Computed values

DFT-HSE06 gives N on O's site in amorphous In-Zn oxide (In:Zn = 1:1) (at an O site originally bonded to Zn at 1.95 Å, In at 2.05 Å, In at 2.11 Å) (remark: a learned potential made the glass; not checked against measurements, and a related check on crystals missed; one site in one model) a (+/-) charge transition level above the VBM of 1.86 eV. DFT-r2SCAN gives a Ga atom (bonded to 4 O; 2.60 Å from the defect) at interstitial H (charge +1; as a hydroxyl; nearest metals Ga at 2.4 Å, Ga at 2.6 Å, In at 2.8 Å, Zn at 3.1 Å and In at 3.3 Å) in amorphous In-Ga-Zn oxide (In:Ga:Zn = 1:1:2) (remark: such values missed their lab check; a learned potential made the glass) a quadrupole interaction constant C_Q of the ⁷¹Ga nucleus of -18.9 MHz and an asymmetry parameter η of the electric field gradient tensor of 0.52. r²SCAN-D4//ωB97X-D3(BJ) gives the gas-phase dissociation [AlI3]2 → AlI3 + AlI3 (remark: not checked against measurements) a D_0 of 0.99 eV. r²SCAN+rVV10//rev-vdW-DF2 predicts that splitting of chemisorbed Al(C2H5) into a aluminum adatom and adsorbed C2H5 on IrAl(110) with a mixed aluminum/iridium termination (remark: this method puts whole depositions too far uphill) has a reaction energy relative to isolated adsorbed species, without coadsorbate interactions of 0.79 eV. r²SCAN+rVV10 gives the reaction Ni* + 2 Cl* + PF3(g) → Ni vacancy + NiCl2(PF3)(g) at a top Ni atom (originally bonded to 5 Cl) on NiCl2(10-14) (1.44 nm² cell) (remark: not checked against measurements; another spin state is close in energy) an overall reaction energy per atom removed of 2.61 eV. r²SCAN ΔSCF on r²SCAN+rVV10 geometries predicts that a C atom (bonded to 3 H and C) of intact adsorbed EtSH on amorphous Al2O3 surface with F at an areal density of 7.2 atoms/nm² (surface concentration Γ = 0.90 nm⁻²) (remark: not checked against measurements; one small patch, and a learned potential made the glass; the surface is metastable, as it has a lower form; a bond of the surface opens) has a C 1s core-level shift vs. C bonded to 3 H and C in gaseous EtSH of 0.37 eV, an initial-state part of the C 1s shift (relative to C bonded to 3 H and C in gaseous EtSH) of 1.15 eV and a final-state (screening) part of the C 1s shift (relative to C bonded to 3 H and C in gaseous EtSH) of -0.78 eV. rev-vdW-DF2//r²SCAN+rVV10 gives HfCl4 adsorbed on a full inhibitor layer of butanethiol (bound by BuSH + OH* → C4H9S* + H2O; 3.0 per nm²) on hydroxylated m-ZrO2(-111) surface (4.5 bridging OH/nm²) (1.33 nm² surface unit cell) (remark: not checked against measurements) a non-dissociative adsorption energy (negative if bound) of -2.16 eV. vdW-DF2 predicts that Br2 adsorbed on bare W(110) (coverage 0.88 per nm², reacted: split into 2 × Br (on W), 1 Br-Br bond opened) has a min. d(Br–W), adsorbate Br to surface W of 2.73 Å. r²SCAN+rVV10 predicts that a freestanding (011)-oriented Hf0.5Zr0.5O2 thin film 8 cation layers thick, cut from the ferroelectric orthorhombic Pca2_1 phase (polar c axis, layer-by-layer Hf/Zr ordering, coverage of 4 H2O on each face with 1 H⁺ relocated from the positive to the negative face, both per 37 Å²) (remark: not checked against measurements) has an ECN of cation layer 7 from the P+ surface of 6.8 and an ECN of cation layer 8 from the P+ surface of 6.3. r²SCAN+rVV10 predicts that the reaction GaCl3(g) → GaCl2* + Cl* (dissociative adsorption; GaCl2 goes to the N atom and Cl to the Al atom) at two bonded surface atoms (bare Al and bare N) on clean AlN(10-10) (1.23 nm² cell) (remark: the saddle covers only a later part of the step; the saddle may be that of another motion) has a ΔZPE‡ (transition state minus adsorbed state) of 0.00 eV and a zero-point energy correction to the transition-state energy relative to the separated reactants of 0.03 eV. r²SCAN+rVV10 gives the etch step CCl4(g) → CCl (on 4 Ti) + 3 Cl (each on 3 Ti) (CCl4 breaking its C-Cl bond) on Ti(0001) at zero adsorbate coverage (surface unit cell of 1.19 nm²) (remark: not checked against measurements; r2SCAN+rVV10's magnetism here may be an artefact) an energy change from the separated reactants to the product of -11.77 eV. DFT-PBEsol gives polar orthorhombic (Pca21) HfO2 with Ca on 3.12% of the cation sites and compensating vacancies on 1.56% of the O sites ((001) film at +1% biaxial strain, one quasi-random Hf31CaO63 cell, single domain, axis 1 the long one and 3 along the polarization as counted from fluorite) (remark: not checked against measurements) a d33,f along the film normal of -4.19 pm/V. r²SCAN+rVV10 predicts that the reaction O-H* + SiH3(NiPr2) → O-SiH3* + HNiPr2 (first ligand exchange) on Ge(100)-(2×1) with one OH and one H per dimer, all OH on the same side of the dimer row (surface cell area 1.28 nm²) (remark: this method missed its lab check on barriers; a higher saddle may lie on the way; includes a rearrangement after desorption) has an overall activation energy, largest rise from any state to a later one, with desorption included of 0.50 eV. B3LYP-D4/C-PCM predicts that the aqueous cleavage of the Si-N bond of Si(NH2)2(OH)-N(SiH3)2 (a cluster model of silicon nitride) by HF with H3O⁺ (3 further explicit waters, etchant at 1 mol/L, its parts already together, associative path) (remark: this method missed its lab check; probably overstates the barrier, as another protonated group would leave first; ωB97M-V's Si-N barriers are far below those from measured etch rates) has a free-energy increase ΔG at 25 °C between the two states identified by ωB97M-V as setting the barrier of 42.9 kJ mol⁻¹. PBE0-D3(BJ)//ωB97X-D3(BJ) predicts that the gas-phase dissociative ionization e⁻ + AlCl2(StBu) → AlCl(StBu) + Cl⁺ + 2 e⁻ (remark: not checked against measurements) has a 0 K thermochemical limit for the reaction of 17.82 eV. LAK on r²SCAN geometries gives an O atom (bonded to 3 Zn; 2.73 Å from the defect) at an O vacancy holding two H (charge +2; as one H on metal and a hydroxyl; the missing O was bonded to 1 Ga and 3 Zn; nearest metals Ga at 1.9 Å, Zn at 1.9 Å, Zn at 2.1 Å, Zn at 2.8 Å and Zn at 3.3 Å) in Ga-Zn-O in the amorphous phase (Ga:Zn at. ratio 1:2) (remark: such values missed their lab check; a learned potential made the glass) a ¹⁷O QCC (C_Q) of 4.38 MHz.